[r2SCAN ΔSCF on r2SCAN+rVV10 geometries] (101) surface of α-cristobalite SiO₂ with a single-silanol density of 4.9 nm⁻², Si atom (in Cl4HOSi2; bonded to 3 Cl and Si) of the adsorbed product of the step O-Si(SiCl3)Cl2* + H2O → O-Si(SiCl3)Cl(OH)* + HCl (earlier: Si2Cl6 binds at O-H and loses Cl as HCl; SiCl3 = trichlorosilyl), surface concentration Γ = 0.61 nm⁻² (remark: not checked against measurements; the product may have lower forms): core-level Si 2p3/2 binding-energy shift (relative to Si bonded to 3 Cl and Si in gaseous Si2Cl6) = -0.44 eV, initial-state part of the Si 2p3/2 shift (relative to Si bonded to 3 Cl and Si in gaseous Si2Cl6) = 0.00 eV, final-state (screening) part of the Si 2p3/2 shift (relative to Si bonded to 3 Cl and Si in gaseous Si2Cl6) = -0.44 eV